LAK on r2SCAN geometries predicts that InN (P63mc) with C on 6.25% of the In sites (2.0×10²¹ cm⁻³) (periodic array of neutral dopants, at the undoped r2SCAN lattice, site symmetry m, no spin-orbit coupling) (remark: not checked against measurements; the host is distorted throughout the cell) has a Fermi energy measured from the bottom of the conduction band in the dopant-free host with as many added electrons and a uniform neutralizing background of 2.031 eV.
r2SCAN ΔSCF on r2SCAN+rVV10 geometries gives a surface O atom (bonded to 4 La; 3.1 Å below the adsorbate-free surface's top heavy atom) beside intact adsorbed HCOOH on hexagonal La₂O₃(0001) hydroxylated to 10.0 OH groups/nm² (coverage 0.83 per nm²) (remark: its lab check passed, but had no case like this; one of several forms of this termination; the surface is metastable, as it has a lower form; the substrate's O line converged slowly; at best metastable, as a reacted form is lower; a bond of the surface opens; a little less sure, as it converged slowly) an O 1s BE shift from the substrate signal of -0.27 eV and a relaxation contribution to the O 1s chemical shift with respect to the substrate peak of -0.13 eV.
LDA gives a bilayer of GaSe-type Ga2SSe (S-Ga-Ga-Se from the bottom) on H-MoTe2 midway between AbA BaaB and AbA CbbC stacking (sites lettered from the bottom, anions in capitals, strained to a common lattice) (remark: not checked against measurements) an energy relative to AbA BaaB stacking of 23.52 meV per unit cell, an interlayer gap Δz between the interfacial atomic planes of 3.346 Å and an electrostatic potential offset between vacuum plateaus (top minus bottom) of 216.6 mV.
ωB97M-V/SMD//B3LYP-D4 predicts that the reaction of HCl with ScCl₂(H₂O)–OSc(OH)₂(H₂O) (model compound for Sc₂O₃) that cleaves the Sc–O linkage in aqueous solution (3 further explicit waters, etchant at 1 mol/L, its parts already together, a path on which the metal first binds the new group) (remark: this method missed its lab check; the metal has fewer neighbors than in many solids, so may react far more easily than its film; the metal may hold too few waters; ωB97M-V's barriers on metals are below measured ones; forms with a further bridge, which can be much lower, were left out) has a gas-phase electronic term ΔE‡_gas of the Gibbs energy of activation at 25 °C of -1.1 kJ mol⁻¹, a continuum solvation contribution to the Gibbs energy of activation at 25 °C of 65.5 kJ mol⁻¹, a ΔZPE term of the free-energy barrier ΔG‡ at 25 °C of -2.8 kJ mol⁻¹, a thermal enthalpy correction to ΔG‡ (excluding ZPE) at 25 °C of -1.9 kJ mol⁻¹ and an entropy term (-TΔS) of the free energy barrier at 25 °C of 2.4 kJ mol⁻¹.
rev-vdW-DF2 gives subsurface interstitial H under the ferromagnetic Co(0001) surface (the most weakly bound atom of an adsorbed layer of 14.7 H atoms/nm² (7 per cell), with the others left on the surface, most stable site 2.15 to 4.3 Å deep) (remark: this method missed its lab check on pure metals) an energy relative to adsorbed H of 0.54 eV.
ωB97X-D3(BJ) gives the TS of the ligand exchange TiF₄(g) + In(CH₃)₃(g) → Ti(CH₃)F₃(g) + In(CH₃)₂F(g) (singlet path) an imaginary frequency ν‡ (absolute value) of 68 1/cm and a net Hirshfeld charge on the first reactant moiety of -0.22 e.
r2SCAN molecular dynamics gives a recoiling N atom in Si2N2O (sinoite structure, axes c < b < a, bonded to 3 Si, 200-atom cell at 0 K, kicked about 3° off the line of one of its bonds, towards that neighbour, 3° from pointing at a bonded neighbour, 167° from the c axis, on a line that passes 0.1 Å from the Si atom 1.7 Å ahead, one trajectory after a recoil of 74 eV) a recoil atom displacement after 291.66 fs of 2.83 Å and a recoil atom displacement after 437.78 fs of 2.84 Å.
PBEsol on rescaled r2SCAN geometries gives one oxygen atom introduced into the amorphous Ru₅₀Ti₅₀ structure (mean over cells, most stable site half filled in equilibrium with ideal triplet O2 gas) (remark: not checked against measurements; a learned potential made the glass) a common logarithm of the gas pressure p (bar) at 25 °C of -134.9, a common logarithm of the gas pressure p (bar) at 100 °C of -105.9 and a common logarithm of the gas pressure p (bar) at 400 °C of -54.6.
LAK on r2SCAN geometries gives an O atom (bonded to 1 In, 1 Ga and 2 Zn at 1.95 to 2.10 Å) in amorphous In-Ga-Zn oxide (In:Ga:Zn = 2:1:2) (defect-free, quenched sample 7) (remark: such values missed their lab check; a learned potential made the glass) a ¹⁷O quadrupolar coupling constant C_Q of 2.23 MHz.
r2SCAN on r2SCAN+rVV10 geometries gives a surface N atom (bonded to 3 Ga, and to C of the adsorbate; level with the adsorbate-free surface's top heavy atom) beside intact adsorbed C2H4 on pristine GaN (101̄0) facet (coverage 1.01 per nm²) a ground-state partial charge on N from Bader analysis of -1.42 e and a final-state Bader charge of N, including the core-hole charge of -1.26 e.
binary-encounter-Bethe (BEB) theory on G0W0 levels//ωB97X-D3(BJ) gives gaseous CrF (name: chromium monofluoride) (remark: not checked against measurements) a Maxwell-averaged electron ionisation rate coefficient ⟨σv⟩ at Te = 2 eV of 3e-16 m³/s, a Maxwell-averaged electron ionisation rate coefficient ⟨σv⟩ at Te = 3 eV of 1.9e-15 m³/s, a Maxwell-averaged electron ionisation rate coefficient ⟨σv⟩ at Te = 5 eV of 9.7e-15 m³/s and a Maxwell-averaged electron ionisation rate coefficient ⟨σv⟩ at Te = 10 eV of 4.3e-14 m³/s.
HSE06 on r2SCAN geometries predicts that an O atom (neighbours Ga at 1.81 Å (which has 4 O), Zn at 1.93 Å (4 O), Zn at 1.95 Å (4 O); 2.73 Å from the defect) at an O vacancy with one H 3.6 Å away (charge -1; as H on metal; the missing O was bonded to 1 Ga and 3 Zn; the metals nearest to the vacant site are Zn at 1.2 Å, Ga at 1.6 Å, Zn at 2.4 Å, Ga at 3.0 Å and Ga at 3.5 Å) in amorphous 1:3:2 indium-gallium-zinc oxide (remark: such values missed their lab check; a learned potential made the glass; metals trap two of the electrons, and in HSE06 such forms are almost never as stable as charge +1) has a ¹⁷O quadrupolar coupling constant C_Q of 5.66 MHz and an electric field gradient asymmetry parameter of 0.15.
TASK on r2SCAN+rVV10 geometries predicts that a shorted capacitor of polar (Pca21) HfO2 (001) between W(110) electrodes (8 cation planes thick, bcc W strained to fit the film, abrupt single-domain model, polarization counted from cubic fluorite, with 1/2 O removed and 1/2 N added for each outermost cation at its top interface, polarized toward the top interface) (remark: not checked against measurements) has a through-thickness electric field in the film (positive along P, negative against it) of -2.2 MV/cm.
r2SCAN gives C on Si's site near the interface of Al2O3 on 4H-SiC(0001) (1.0 Å into the 4H-SiC from interface 1, the Si face, (0001), of 4H-SiC against Al2O3, at a site bonded to 3 C + 1 O, Fermi level at the VBM of 4H-SiC, against graphite and Si) (remark: one site in one model; not checked against measurements) a defect formation energy in charge state +1 of 4.76 eV.
LAK on r2SCAN geometries predicts that a Zn atom (bonded to 4 O at 1.92 to 2.05 Å) (the higher in coupling of 2 such) in amorphous In-Ga-Zn oxide (In:Ga:Zn = 1:1:4) (defect-free, quenched sample 5) (remark: such values missed their lab check; a learned potential made the glass) has a ⁶⁷Zn quadrupolar coupling constant C_Q of 13.9 MHz.
LAK on r2SCAN geometries predicts that an O atom (neighbours Ga at 1.90 Å (which has 3 O), Zn at 1.99 Å (4 O), Ga at 2.14 Å (5 O), Zn at 2.15 Å (4 O); 5.56 Å from the defect) at an O vacancy holding one H (charge 0; as H on metal; the missing O was bonded to 2 Ga and 1 Zn; nearest metals Ga at 1.8 Å, Ga at 1.8 Å, Zn at 2.2 Å, Ga at 3.0 Å and Zn at 3.1 Å) in a-GaZnO (Ga:Zn = 2:1) (remark: not checked against measurements; a learned potential made the glass; this form is never the stable one in HSE06) has an A_iso(¹⁷O) of -49.5 MHz, a ¹⁷O hyperfine principal value (smallest in magnitude) of -39.4 MHz, a principal ¹⁷O hyperfine coupling constant of intermediate magnitude of -39.5 MHz and a largest-magnitude principal value of the ¹⁷O hyperfine tensor of -69.5 MHz.
binary-encounter-Bethe (BEB) theory on G0W0 levels//ωB97X-D3(BJ) predicts that gaseous HfF4(CO) (name: carbonyltetrafluorohafnium) (remark: not checked against measurements) has a total ionisation cross section σ_ion for 200 eV electrons of 9.95 Å², a total ionisation cross section σ_ion for 500 eV electrons of 6.55 Å² and a total ionisation cross section σ_ion for 1000 eV electrons of 4.16 Å².
DD-r2SCAN predicts that a C-for-O substitution in wurtzite zinc oxide (net spin 1 μB at charge +3 and 0 μB at charge +2, in a metastable form at charge +3) (remark: one charge is never the lowest (negative U); from an extrapolated curve; such barriers missed their lab check, and real ones can be far lower) has a classical electron trapping barrier from configuration-coordinate potential energy curves, defect charge +3 before capture of 0.19 eV.
r2SCAN with a full core hole predicts that an O atom (neighbours Zn at 1.92 Å (which has 4 O), Zn at 2.02 Å (5 O), In at 2.15 Å (5 O), In at 2.23 Å (6 O)) in amorphous In-Zn oxide (In:Zn = 2:1) (defect-free, quenched sample 7, 1 eV broadening, energy scale calibrated to ZnO's measured peak) (remark: such values missed their lab check; a learned potential made the glass) has an energy of the 5th of 5 peaks in the oxygen K-edge X-ray absorption spectrum of 544.2 eV.
r2SCAN ΔSCF gives an O atom (neighbours Ga at 1.80 Å (which has 4 O), In at 2.13 Å (5 O), In at 2.20 Å (5 O); 2.74 Å from the defect) at an O vacancy (charge 0; the missing O was bonded to 2 In and 2 Ga; nearest metals Ga at 1.8 Å, In at 1.9 Å, Ga at 2.4 Å, In at 2.6 Å and Ga at 3.4 Å) in reduced-density amorphous InGaZnO₄ (ρ = 5.53 g cm⁻³) (remark: not checked against measurements; a learned potential made the glass) an O 1s core-level shift (CLS) from the mean O binding energy in the pristine film of 0.28 eV.
r2SCAN+rVV10 gives a single Ru adatom on Ag(111) with both in-plane lattice constants reduced by 3% an adatom–Ag bond length (shortest) at the most stable site of 2.68 Å, an adatom z coordinate at its ground-state site, with the clean surface's topmost atom at z = 0 of 2.05 Å, a QTAIM (Bader) charge at the minimum-energy site of 0.17 e, an unsigned Hirshfeld spin moment of the adatom in its ground-state adsorption site of 2.84 μ_B and a ΔE(hcp − fcc) of 0.009 eV.
RPBE predicts that a N-for-S substitution adjacent to a N-for-S substitution in 2H-molybdenum disulfide (space group P6₃/mmc, #194) (2H polytype, at the measured lattice, charge 0, D3h symmetry) (remark: the structure may be metastable in r2SCAN) has a N-N bond distance at the defect site of 1.542 Å.
HSE06 on r2SCAN geometries predicts that an H atom (neighbours Zn at 1.69 Å (which has 3 O), Ga at 1.79 Å (4 O); nearest O at 2.46 and 2.51 Å) at interstitial H (charge -1; as H on metal; nearest metals Zn at 1.7 Å, Ga at 1.8 Å, Ga at 2.7 Å, Zn at 2.8 Å and Zn at 3.0 Å) in a-GaZnO (Ga:Zn = 1:2) (remark: such values missed their lab check, which had only other elements; a learned potential made the glass; usually not the lowest form at this charge; includes a lasting rearrangement of the glass) has a ²H quadrupole coupling constant C_Q of 0.065 MHz and an electric field gradient asymmetry parameter of 0.20.
TASK on r2SCAN geometries predicts that substitutionally Zr-doped Zn₂SnO₄ (P₄₁₂₂) (6.25% of Zn sites, 1.5×10²¹ cm⁻³) (periodic array of neutral dopants, site beside 6 O, at the undoped r2SCAN lattice, site symmetry 2, no spin-orbit coupling) (remark: not checked against measurements; another form is close in energy, and other methods may prefer it) has a rigid-band EF − E_CBM of the pure host at equal electron concentration of 1.801 eV and a N(EF) of the undoped host with rigid bands filled to the same electron concentration of 3.8e+21 per eV per cm³.